Ga2Se2S [#44] by HSE06 => net moment 0.00 μB/atom